According to PBEsol, the (11-20) surface of WSiC2 in P3m1 (7.7 Å film) has a specific surface energy of 2.25 J/m2.
At the r2SCAN+rVV10 level, antimony replacing tellurium (next to 3 Mo) in TiMoTe4 in P-6m2, No. 187 (25% Sb doping, +1.5% biaxial strain in the (0001) plane) shows a mean density of states in a window of roughly ±0.4 eV centred on EF of 0.705 states/eV per atom.